DFT results

* Zn3Ni36RhO40 in P-1: HSE06 (remark: the magnetic order is undecided) net magnetic moment μ 0.09 μB per atom
* ordered As₂Se₀.₇₅S₂.₂₅ in P1̄, #2: HSE06+D3 net magnetic moment μ 0.00 μB per atom
* Pd4InAs in Pnma: r²SCAN net magnetic moment μ 0.00 μB per atom
* SrFeSbO₅ in P1̄, #2: r²SCAN net magnetic moment μ 0.00 μB per atom
* Sb₁₆Te₃ in R3̄m, #166: r2SCAN+rVV10 net magnetic moment μ 0.00 μB per atom
* CuGe₂P₃ in Cc, #9: r2SCAN+rVV10 net magnetic moment μ 0.00 μB per atom
* Sr10Bi4O3 in I4/mmm: r²SCAN net magnetic moment μ 0.00 μB per atom
* ZrTaN₃ in Pnma, #62: r²SCAN net magnetic moment μ 0.00 μB per atom
* NaAgTe in Pnma, #62: r2SCAN+rVV10 net magnetic moment μ 0.00 μB per atom
* Hf7Sn8SiO32 in Fmmm: r2SCANh net magnetic moment μ 0.00 μB per atom
* SrLaInO₄ in Pnma, #62: r²SCAN net magnetic moment μ 0.00 μB per atom
* MgNiAl₄ in Pmma, #51: r²SCAN net magnetic moment μ 0.00 μB per atom
* Zr₂Cu in C2/m, #12: r²SCAN net magnetic moment μ 0.00 μB per atom
* BaMnTeO₆ in P312, #149: r2SCAN+U+rVV10 net magnetic moment μ 0.00 μB per atom
* NaCuHfSe3 in Pnma: r²SCAN net magnetic moment μ 0.00 μB per atom
* CeIrSi₃ in I4mm, #107: r²SCAN net magnetic moment μ 0.00 μB per atom
* ordered Cu₂Te₀.₅Se₂.₅ in Pmmn, #59: r²SCAN net magnetic moment μ 0.00 μB per atom
* Cu2ZnSnSe2S2 in Fmm2: r2SCAN+rVV10 net magnetic moment μ 0.00 μB per atom
* Mg4HgSe5 in I-4m2: r2SCAN+rVV10 net magnetic moment μ 0.00 μB per atom
* Ba3Zr2O7 in I4/mmm: HSE06 net magnetic moment μ 0.00 μB per atom
* Mg2SnSe4 in Pnma: r2SCAN+rVV10 net magnetic moment μ 0.00 μB per atom
* YBiO4 in P2/c: r²SCAN net magnetic moment μ 0.00 μB per atom
* Sc₂₄In₇AlS₄₈ in R3, #146: r²SCAN net magnetic moment μ 0.00 μB per atom
* Ba₃Bi₂Te₂S₄ in R3̄m, #166: vdW-DF-cx net magnetic moment μ 0.00 μB per atom